| formula | symmetry | system | theory | calculated band gap [eV] | measured |
|---|---|---|---|---|---|
| ordered LaTa0.5Nb0.5O4 | P2 | strained +2.25% in shear between [100] and [010] | PBEsol | 3.49 | - |
| tin monosulfide | P4/nmm | initialized in the P4/nmm phase | rev-vdW-DF2 | 0.30 | SnS (orthorhombic distorted rocksalt): band gap = 1.1 eV |
| MgLaNi2Al2 | P-3m1 | - | PBEsol | 0.00 | - |
| Sr4PSbICl | P1 | - | HSE06 | 1.66 | - |
| Nb3WCo2Ge3 | Amm2 | - | AM05 | 0.00 | - |
| C14H24Sn2 | C2/m | - | HSE06+D3 | 5.71 | - |
| TaTiPt10 | Pmmm | - | r2SCAN-L | 0.00 | - |
| AlGa4NAs4 | R3m | - | optB88-vdW | 0.00 | - |